Calculated properties

[DFT (r2SCAN)] SiC (space group F-43m, #216), (111) ISF, 3% compressive strain normal to the plane, including the work done against the constant normal stress, periodic repeat of 49 Å (remark: not checked against measurements; a shift away from the gap comes only from the repetition; not converged with the faults' spacing): theoretical band gap narrowing = 0.008 eV, valence band edge relative to the perfect crystal's = 0.021 eV, conduction band edge relative to the perfect crystal's = 0.013 eV
[HSE06 on r²SCAN geometries] non-crystalline In–Ga–Zn oxide with [In]:[Ga]:[Zn] = 2:1:3, O vacancy holding one H (charge 0; as H on metal; the missing O was bonded to 1 In and 3 Zn; nearest metals Zn at 1.9 Å, Zn at 2.2 Å, In at 2.2 Å, Zn at 2.4 Å and Zn at 3.2 Å) (remark: not checked against measurements; a learned potential made the glass; it may ionize in a larger cell; this form is never the stable one in HSE06): standard deviation of the whole ESR pattern from In, Ga and H hyperfine splittings = 67.3 mT, standard deviation of the whole ESR pattern from In, Ga and H hyperfine splittings (without the nucleus that adds most) = 18.7 mT, participation ratio of the spin (as a share of a cell of about 160 atoms) = 0.046
[r²SCAN with spin–orbit coupling] GeP3 (space group R-3m, #166), crystal structure from r2SCAN: product ρλ of resistivity and mean free path (constant mean free path, along a) = 26.2 ×10⁻¹⁶ Ω m², product ρλ of resistivity and mean free path (constant mean free path, along c) = 16.5 ×10⁻¹⁶ Ω m², product ρλ of resistivity and mean free path (constant mean free path, from the conductivity's mean over directions) = 21.9 ×10⁻¹⁶ Ω m²
[r²SCAN-D4//ωB97X-D3(BJ)] gas-phase ion-pair formation e⁻ + Ir(hfac)(CO)2 → Ir(CO)2⁺ + hfac⁻ + e⁻, hfac: hexafluoroacetylacetonato (remark: not checked against measurements; a ground state's spin is unsure): thermochemical threshold energy at 0 K = 9.35 eV